Simulation summary

When Sc6Ge2N in Fm-3m is calculated with BEEF-vdW, the density of states within about 0.4 eV of the Fermi energy is 1.060 states/eV per atom.

When neutral V_N (next to 4 Hf and 2 Sc) in ScHf3N2 in P-3m1, no. 164 (36-atom cell) is calculated with hybrid DFT (HSE06), the density of states within about 0.4 eV of the Fermi energy is 0.492 states/eV per atom.

We ran optB88-vdW on Ti_Nb in TaNbRu4Rh2 in P4/mmm, no. 123 (1 in 4) and found that its density of states within about 0.4 eV of the Fermi energy is 0.993 states/eV per atom.

We ran DFT (r2SCAN) on Pb_Si (site 8 of 8) in Si4CGe3 in Pmm2, no. 25 (6.25% Pb) and found that its density of states within about 0.4 eV of the Fermi energy is 0.094 states/eV per atom.

We ran hybrid DFT (HSE06) on Zn_Al in BaSrPdAl in R3m, no. 160 (1 in 7) and found that its density of states within about 0.4 eV of the Fermi energy is 0.732 states/eV per atom.

When SrRhAuGa2 in Cmme, no. 67 is calculated with HSEsol, the density of states within about 0.4 eV of the Fermi energy is 0.311 states/eV per atom.

When C15 NbCo2 in Fd-3m, no. 227 is calculated with v2-sregTM, the density of states within about 0.4 eV of the Fermi energy is 1.500 states/eV per atom.

We ran DFT (r2SCAN) on Au_Ir in TiIr2Al8 in Immm, no. 71 (1 in 6) and found that its density of states within about 0.4 eV of the Fermi energy is 0.236 states/eV per atom.

When Ta2Nb4Si5 in C2/c, no. 15 is calculated with hybrid DFT (HSE06), the density of states within about 0.4 eV of the Fermi energy is 0.391 states/eV per atom.

When Sr2Ni3Pd3Sn in P1, no. 1 is calculated with DFT-PBEsol, the density of states within about 0.4 eV of the Fermi energy is 0.762 states/eV per atom, the polycrystalline shear modulus in the Voigt-Reuss-Hill approximation is 31.44 GPa, the polycrystalline Young's modulus (Hill) is 85.20 GPa, the ω_max(Γ) of the simulation cell is 235.1 cm^-1, the ΔE_mix vs. C2/m Sr2Pd6Sn and C2/m Sr2Ni6Sn is 12.02 meV/atom and the ν_VRH is 0.355.

We ran hybrid DFT (HSE06) on neutral Ge_Cu (12-fold site) in Ti3Cu4Ge2 in P31m, no. 157 (27-atom cell) and found that its density of states within about 0.4 eV of the Fermi energy is 0.384 states/eV per atom.

When neutral V_F (site 2 of 2) in Fr2KCdF6 in I4/m, no. 87 (30-atom cell) is calculated with DFT (r2SCAN) (remark: doubtful: a label or description may not fit the structure that was computed), the density of states within about 0.4 eV of the Fermi energy is 0.514 states/eV per atom.

When Ca2Ir3PdGe4 in P-4m2 is calculated with HSE12s, the density of states within about 0.4 eV of the Fermi energy is 0.443 states/eV per atom.

When a neutral C vacancy in Sc3C2Sb in P63/mmc (36-atom cell) is calculated with r²SCAN+rVV10, the density of states within about 0.4 eV of the Fermi energy is 0.356 states/eV per atom.

We ran vdW-DF2 on neutral V_Al (site 8 of 9) in Pt4NiCuAl9 in Cm, no. 8 (45-atom cell) and found that its density of states within about 0.4 eV of the Fermi energy is 0.445 states/eV per atom.

We ran OFR2 on neutral V_Ag (next to 8 Ag and 4 Al) in Ag6InAl in P4/mmm, no. 123 (32-atom cell) and found that its density of states within about 0.4 eV of the Fermi energy is 0.327 states/eV per atom.

We ran AM05 on Cu2Fe2Co2SnGe3 in Pmm2, no. 25 and found that its density of states within about 0.4 eV of the Fermi energy is 0.745 states/eV per atom, its spin polarization around the Fermi energy is -7.59 % and its maximum local spin moment is 0.726 μ_B.

When Rh3Ni2CuAl6 in C2/m is calculated with HLE17, the density of states within about 0.4 eV of the Fermi energy is 0.429 states/eV per atom.

We ran DFT (LDA) on Sc5PSe4 in I4/m, no. 87 and found that its density of states within about 0.4 eV of the Fermi energy is 0.506 states/eV per atom.

We ran HISS on Au_Hg in YHg3 in P63/mmc, no. 194 (1 in 18) and found that its density of states within about 0.4 eV of the Fermi energy is 0.403 states/eV per atom.

When Hf3ZrN in Pm-3m, no. 221 is calculated with AM05, the density of states within about 0.4 eV of the Fermi energy is 0.812 states/eV per atom.

We ran DFT-PBEsol on Pt_Ni in Sc4IrNiCu2 in R-3m, no. 166 (1 in 4) and found that its density of states within about 0.4 eV of the Fermi energy is 0.667 states/eV per atom.

When BaSr4Ca4 in I4/mmm is calculated with MS-B86bl, the density of states within about 0.4 eV of the Fermi energy is 1.176 states/eV per atom.

We ran vdW-DF2 on B_C (site 1 of 3) in Y4C5 in Pbam, no. 55 (1 in 20) (remark: doubtful: the cells may differ in a second way, such as a distortion that only some of them made, so their differences needn't come from the stated change) and found that its density of states within about 0.4 eV of the Fermi energy is 0.370 states/eV per atom.

We ran rev-vdW-DF2 on Au_Rh (site 2 of 3) in Sr2MgRh4As3 in C222, no. 21 (1 in 12) and found that its density of states within about 0.4 eV of the Fermi energy is 0.598 states/eV per atom.

We ran hybrid DFT (HSE06) on Nb2RuAl3 in P63/mmc, no. 194 (remark: doubtful: the average over energy may be far from the value at the Fermi level itself, and can even change the other way) and found that its density of states within about 0.4 eV of the Fermi energy is 0.494 states/eV per atom.

We ran AM05 on Ti4IrAu in P4/mmm, no. 123 and found that its density of states within about 0.4 eV of the Fermi energy is 0.633 states/eV per atom.

We ran OFR2 on ZrW2MoS8 in Cm, no. 8 and found that its density of states within about 0.4 eV of the Fermi energy is 0.285 states/eV per atom.

When Sr4Pt2Cu6PbAs7 in C2, no. 5 (close pair) is calculated with DFT-PBEsol, the density of states within about 0.4 eV of the Fermi energy is 0.372 states/eV per atom.

When neutral C_i in Ru4Al3B2 in P4/mmm, no. 123 (36-atom cell) is calculated with DFT-PBEsol, the density of states within about 0.4 eV of the Fermi energy is 0.305 states/eV per atom.

We ran DFT-PBEsol on YGa3Al2 in P-3m1, no. 164 and found that its density of states within about 0.4 eV of the Fermi energy is 0.258 states/eV per atom.

When Nb6Ta3Mo2Ti in Immm, no. 71 is calculated with rMS-RPBEl, the density of states within about 0.4 eV of the Fermi energy is 1.221 states/eV per atom.